Simulation summary

Compound, Space group, System, Theory, Remark, Result
one additional H atom incorporated in an amorphous Mo₂C matrix, -, "without quantum tunnelling, averaged across cells", PBEsol + harmonic transition-state theory on rescaled r²SCAN geometries and vibrations, not checked against measurements; for H in metallic glasses such barriers are mostly above the measured ones; a learned potential made the glass; may be off by several orders of magnitude, lg(D/(m²·s⁻¹)) at 25 °C -20.0; lg(D/(m²·s⁻¹)) at 100 °C -17.3; lg(D/(m²·s⁻¹)) at 400 °C -12.5
nickel monosilicide, "Pnma, no. 62", "Clᵢ diffusion, at rest Cl takes a site of Si and pushes that atom out, in the slowest direction, along [100]", PBEsol + harmonic transition-state theory on rescaled r²SCAN geometries and vibrations, "not checked against measurements; the small cell strains the interstitial, raising its energy; the small cell strains the saddle, raising its energy; one saddle of the network is mostly a move of host atoms, with an assumed prefactor; an unconverged hop may be higher; a lower path may have been missed; most of the impurity would be trapped at vacancies, so a measured diffusivity would be lower; reaching this path from the most stable site may cost more", base-10 logarithm of the diffusivity D (m²/s) at 100 °C -26.3; base-10 logarithm of the diffusivity D (m²/s) at 400 °C -17.6; base-10 logarithm of the diffusivity D (m²/s) at 800 °C -13.5; apparent activation energy of the diffusion coefficient at 400 °C 1.45 eV; common logarithm of the diffusion frequency factor D₀ in m²/s at 400 °C -6.8
cobalt metal, "P6₃/mmc, no. 194", "Hᵢ diffusion, ferromagnetic, no tunneling, in the slowest direction, nearly isotropic", r²SCAN + harmonic transition-state theory on rescaled RPBE geometries and vibrations, the same calculation in RPBE missed its lab check on activation energies; this functional tends to overestimate metals' moments, base-10 logarithm of the diffusivity D (m²/s) at 100 °C -14.6; base-10 logarithm of the diffusivity D (m²/s) at 400 °C -10.8; base-10 logarithm of the diffusivity D (m²/s) at 800 °C -9.1; apparent activation energy of the diffusion coefficient at 400 °C 0.62 eV; common logarithm of the diffusion frequency factor D₀ in m²/s at 400 °C -6.2
molybdenum, "Im-3m, no. 229", Pᵢ diffusion, RPBE + harmonic transition-state theory on rescaled r²SCAN geometries and vibrations, "not checked against measurements; the barrier differs much at the rougher settings that chose the path; most of the impurity would be trapped at vacancies, so a measured diffusivity would be lower", base-10 logarithm of the diffusivity D (m²/s) at 100 °C -10.9; base-10 logarithm of the diffusivity D (m²/s) at 400 °C -9.3; base-10 logarithm of the diffusivity D (m²/s) at 800 °C -8.6; apparent activation energy of the diffusion coefficient at 400 °C 0.27 eV; common logarithm of the diffusion frequency factor D₀ in m²/s at 400 °C -7.3
rhodium monosilicide, "Pnma, no. 62", "Nᵢ diffusion, parallel to [010], where diffusion is fastest", r²SCAN+rVV10 + harmonic transition-state theory on rescaled r²SCAN geometries and vibrations, not checked against measurements, base-10 logarithm of the diffusivity D (m²/s) at 100 °C -18.4; base-10 logarithm of the diffusivity D (m²/s) at 400 °C -13.0; base-10 logarithm of the diffusivity D (m²/s) at 800 °C -10.5; apparent activation energy of the diffusion coefficient at 400 °C 0.89 eV; common logarithm of the diffusion frequency factor D₀ in m²/s at 400 °C -6.4
one additional O atom incorporated in an amorphous Ta₅₀N₃₂O₁₈ matrix, -, "without quantum tunnelling, averaged across cells", RPBE + harmonic transition-state theory on rescaled r²SCAN geometries and vibrations, "not checked against measurements; the chain of hops may not join up in DFT; exchange with the host's own atoms wasn't searched, and may be easier; for H in metallic glasses such barriers are mostly above the measured ones; a learned potential made the glass; may be off by several orders of magnitude", lg(D/(m²·s⁻¹)) at 25 °C -42.9; lg(D/(m²·s⁻¹)) at 100 °C -35.6; lg(D/(m²·s⁻¹)) at 400 °C -22.7
Cu, Fm-3m, B migration by the interstitial mechanism, PBEsol + harmonic transition-state theory on rescaled r²SCAN geometries and vibrations, "the same calculation in r2SCAN missed its lab check on diffusivities; most of the impurity would be trapped at vacancies, so a measured diffusivity would be lower", base-10 logarithm of the diffusivity D (m²/s) at 100 °C -18.6; base-10 logarithm of the diffusivity D (m²/s) at 400 °C -12.8; base-10 logarithm of the diffusivity D (m²/s) at 800 °C -10.2; apparent activation energy of the diffusion coefficient at 400 °C 0.96 eV; common logarithm of the diffusion frequency factor D₀ in m²/s at 400 °C -5.6
titanium trialuminide, "I4/mmm, no. 139", "Oᵢ diffusion, slowest diffusion direction, almost isotropic", RPBE + harmonic transition-state theory on rescaled r²SCAN geometries and vibrations, not checked against measurements, base-10 logarithm of the diffusivity D (m²/s) at 100 °C -10.9; base-10 logarithm of the diffusivity D (m²/s) at 400 °C -8.8; base-10 logarithm of the diffusivity D (m²/s) at 800 °C -8.1; apparent activation energy of the diffusion coefficient at 400 °C 0.27 eV; common logarithm of the diffusion frequency factor D₀ in m²/s at 400 °C -6.8
titanium disilicide, "Fddd, no. 70", "Oᵢ diffusion, a < b < c setting, along [010], the slowest diffusion direction", r²SCAN+rVV10 + harmonic transition-state theory on rescaled r²SCAN geometries and vibrations, not checked against measurements; reaching this path from the most stable site may cost more, base-10 logarithm of the diffusivity D (m²/s) at 100 °C -14.3; base-10 logarithm of the diffusivity D (m²/s) at 400 °C -11.0; base-10 logarithm of the diffusivity D (m²/s) at 800 °C -9.4; apparent activation energy of the diffusion coefficient at 400 °C 0.55 eV; common logarithm of the diffusion frequency factor D₀ in m²/s at 400 °C -6.9
titanium, "P6₃/mmc, no. 194", "Oᵢ diffusion, along the axis of easiest diffusion, little anisotropy", r²SCAN+rVV10 + harmonic transition-state theory on rescaled r²SCAN geometries and vibrations, the same calculation in r2SCAN missed its lab check on diffusivities, base-10 logarithm of the diffusivity D (m²/s) at 100 °C -37.1; base-10 logarithm of the diffusivity D (m²/s) at 400 °C -23.3; base-10 logarithm of the diffusivity D (m²/s) at 800 °C -16.9; apparent activation energy of the diffusion coefficient at 400 °C 2.30 eV; common logarithm of the diffusion frequency factor D₀ in m²/s at 400 °C -6.1
one additional N atom incorporated in an amorphous Ti₃₇Al₂₇C₃₆ matrix, -, "without quantum tunnelling, averaged across cells", PBEsol + harmonic transition-state theory on rescaled r²SCAN geometries and vibrations, "not checked against measurements; the glass itself settled at a site, which makes this unsure; for H in metallic glasses such barriers are mostly above the measured ones; a learned potential made the glass; may be off by several orders of magnitude", lg(D/(m²·s⁻¹)) at 25 °C -34.9; lg(D/(m²·s⁻¹)) at 100 °C -29.2; lg(D/(m²·s⁻¹)) at 400 °C -19.1
TiAl, P4/mmm, "O migration by the interstitial mechanism, in the fastest direction, nearly isotropic", PBEsol + harmonic transition-state theory on rescaled r²SCAN geometries and vibrations, "not checked against measurements; run without spin, though r2SCAN would give the crystal moments; a lower path may have been missed; reaching this path from the most stable site may cost more", base-10 logarithm of the diffusivity D (m²/s) at 100 °C -22.6; base-10 logarithm of the diffusivity D (m²/s) at 400 °C -15.3; base-10 logarithm of the diffusivity D (m²/s) at 800 °C -11.8; apparent activation energy of the diffusion coefficient at 400 °C 1.22 eV; common logarithm of the diffusion frequency factor D₀ in m²/s at 400 °C -6.1
tantalum heminitride, "P-31m, no. 162", "Oᵢ diffusion, direction of minimum diffusion coefficient: [001]", r²SCAN + harmonic transition-state theory, not checked against measurements, base-10 logarithm of the diffusivity D (m²/s) at 100 °C -33.5; base-10 logarithm of the diffusivity D (m²/s) at 400 °C -21.3; base-10 logarithm of the diffusivity D (m²/s) at 800 °C -15.7; apparent activation energy of the diffusion coefficient at 400 °C 2.01 eV; common logarithm of the diffusion frequency factor D₀ in m²/s at 400 °C -6.3
IrSi, Pnma, "N migration by the interstitial mechanism, in the slowest direction, along [100]", PBEsol + harmonic transition-state theory on rescaled r²SCAN geometries and vibrations, not checked against measurements; reaching this path from the most stable site may cost more, base-10 logarithm of the diffusivity D (m²/s) at 100 °C -26.6; base-10 logarithm of the diffusivity D (m²/s) at 400 °C -17.3; base-10 logarithm of the diffusivity D (m²/s) at 800 °C -12.9; apparent activation energy of the diffusion coefficient at 400 °C 1.55 eV; common logarithm of the diffusion frequency factor D₀ in m²/s at 400 °C -5.7
trinickel silicide, "Pm-3m, no. 221", Cᵢ diffusion, r²SCAN+rVV10 + harmonic transition-state theory on rescaled r²SCAN geometries and vibrations, not checked against measurements, base-10 logarithm of the diffusivity D (m²/s) at 100 °C -33.9; base-10 logarithm of the diffusivity D (m²/s) at 400 °C -21.0; base-10 logarithm of the diffusivity D (m²/s) at 800 °C -14.9; apparent activation energy of the diffusion coefficient at 400 °C 2.16 eV; common logarithm of the diffusion frequency factor D₀ in m²/s at 400 °C -4.9
Ir, Fm-3m, P migration by the interstitial mechanism, r²SCAN + harmonic transition-state theory, "not checked against measurements; the small cell strains the interstitial, raising its energy; the small cell strains the saddle, raising its energy; most of the impurity would be trapped at vacancies, so a measured diffusivity would be lower", base-10 logarithm of the diffusivity D (m²/s) at 100 °C -36.9; base-10 logarithm of the diffusivity D (m²/s) at 400 °C -23.2; base-10 logarithm of the diffusivity D (m²/s) at 800 °C -16.8; apparent activation energy of the diffusion coefficient at 400 °C 2.28 eV; common logarithm of the diffusion frequency factor D₀ in m²/s at 400 °C -6.1